First-principles data

We ran r²SCAN+rVV10 on a free-standing (101) film of 8 cation layers cut from polar orthorhombic (Pca21) ZrO2 (polar axis c, with 3 HF taken up on each face per 37 Å² cell) (remark: not checked against measurements; it may have no barrier to the lower form; only metastable) and found that its projection of the mid-slab polar displacement onto its bulk direction, normalized by the bulk magnitude is 52 %, its magnitude of the in-plane cation–anion polar displacement at the film center is 0.145 Å and its cation off-centering with respect to the anion sublattice in the middle of the film, toward the positive face is 0.069 Å.
We ran r²SCAN+rVV10 on a free-standing (011) film of 8 cation layers cut from polar orthorhombic (Pca21) Hf0.5Zr0.5O2 (polar axis c, Hf and Zr in alternate planes, at +1.5% biaxial strain, with 1 × (OH⁻ added on the positive face and H⁺ added on the negative face) per 39 Å² cell) (remark: not checked against measurements) and found that its projection of the mid-slab polar displacement onto its bulk direction, normalized by the bulk magnitude is 110 %, its magnitude of the in-plane cation–anion polar displacement at the film center is 0.218 Å and its cation off-centering with respect to the anion sublattice in the middle of the film, toward the positive face is 0.211 Å.
When a free-standing (110) slab of polar orthorhombic (Pca21) HfO2 with 8 cation layers (polar axis along c, 2 O per surface replaced by 2 F each, per 36 Å² cell) is calculated with r²SCAN+rVV10 (remark: not checked against measurements), the projection of the mid-slab polar displacement onto its bulk direction, normalized by the bulk magnitude is 89 %, the magnitude of the in-plane cation–anion polar displacement at the film center is 0.256 Å and the out-of-plane polar displacement of cations relative to anions at the film centre (magnitude) is 0.000 Å.
When a free-standing (0001) film of 6 cation layers cut from wurtzite (P63mc) GaN (2×2 cell, with 3 × (F⁻ added on the positive face and H⁺ added on the negative face) per 35 Å² cell) is calculated with r²SCAN+rVV10 (remark: not checked against measurements), the projection of the mid-slab polar displacement onto its bulk direction, normalized by the bulk magnitude is 101 %, the magnitude of the in-plane cation–anion polar displacement at the film center is 0.000 Å and the cation off-centering with respect to the anion sublattice in the middle of the film, toward the positive face is 0.648 Å.
When the 10-cation-layer free-standing (11-20) slab of hexagonal wurtzite ZnO (P63mc) (3 H2O adsorbed on each surface per 29 Å² cell) is calculated with r²SCAN+rVV10 (remark: not checked against measurements), the projection of the mid-slab polar displacement onto its bulk direction, normalized by the bulk magnitude is 100 %, the magnitude of the in-plane cation–anion polar displacement at the film center is 0.626 Å and the out-of-plane polar displacement of cations relative to anions at the film centre (magnitude) is 0.000 Å.
We ran r²SCAN+rVV10 on a free-standing (10-10) film of 6 cation layers cut from wurtzite (P63mc) AlN (2×1 cell, with 2 NH3 taken up on each face per 31 Å² cell) (remark: not checked against measurements) and found that its projection of the mid-slab polar displacement onto its bulk direction, normalized by the bulk magnitude is 100 %, its magnitude of the in-plane cation–anion polar displacement at the film center is 0.588 Å and its out-of-plane polar displacement of cations relative to anions at the film centre (magnitude) is 0.000 Å.